LAK on r2SCAN geometries gives an O atom (bonded to 1 In and 2 Ga; 2.39 Å from the defect) at an O vacancy holding one H (charge -1; as H on metal; the missing O was bonded to 1 In, 1 Ga and 1 Zn; nearest metals Zn at 1.6 Å, In at 2.0 Å, Ga at 2.5 Å, Zn at 3.1 Å and Zn at 3.5 Å) in amorphous InGaZnO4 (cooled at 270 K/ps) (remark: such values missed their lab check; a learned potential made the glass; it may ionize in a larger cell; metals trap two of the electrons, and in HSE06 such forms are almost never as stable as charge +1; includes a lasting rearrangement of the glass) a quadrupole coupling C_Q of ¹⁷O of 5.71 MHz.
DFT-r2SCAN gives an O atom (bonded to 2 In and 2 Zn; to 2 In and 1 Zn without the defect; 3.08 Å from the defect) at interstitial H (charge -1; as H on metal; nearest metals In at 2.0 Å, In at 2.0 Å, In at 2.3 Å, Zn at 3.0 Å and Zn at 3.0 Å) in amorphous In-Ga-Zn oxide (In:Ga:Zn = 4:2:3) (remark: such values missed their lab check; a learned potential made the glass; usually not the lowest form at this charge; includes a lasting rearrangement of the glass) a quadrupole coupling C_Q of ¹⁷O of 2.95 MHz and a field-gradient asymmetry η of 0.17.
r2SCAN with semicore states predicts that an O atom (bonded to 3 In and 1 Zn at 2.01 to 2.31 Å) in amorphous oxide with a metal composition of In:Ga:Zn = 3:1:2 (pristine, quenched model 1) (remark: such values missed their lab check; a learned potential made the glass) has a quadrupole coupling C_Q of ¹⁷O of -2.40 MHz.
r2SCAN with semicore states predicts that an O atom (bonded to 1 In and 2 Ga at 1.84 to 2.10 Å) in amorphous In-Ga oxide (In:Ga = 1:2) (defect-free, quenched sample 1) (remark: such values missed their lab check; a learned potential made the glass) has a quadrupole coupling C_Q of ¹⁷O of 4.35 MHz.
LAK on r2SCAN geometries gives an O atom (bonded to 1 In, 1 Ga and 1 Zn at 1.81 to 2.12 Å) in amorphous oxide with a metal composition of In:Ga:Zn = 1:1:2 (pristine, quenched model 4) (remark: such values missed their lab check; a learned potential made the glass) a quadrupole coupling C_Q of ¹⁷O of 3.39 MHz.
HSE06 on r2SCAN geometries gives an O atom (bonded to 1 Ga and 3 Zn; to 3 Zn without the defect; 2.78 Å from the defect) at interstitial H (charge -1; as H on metal; nearest metals Zn at 1.7 Å, In at 2.0 Å, In at 2.6 Å, Zn at 3.0 Å and Ga at 3.1 Å) in amorphous oxide with a metal composition of In:Ga:Zn = 5:1:6 (remark: such values missed their lab check; a learned potential made the glass; usually not the lowest form at this charge) a quadrupole coupling C_Q of ¹⁷O of 1.64 MHz.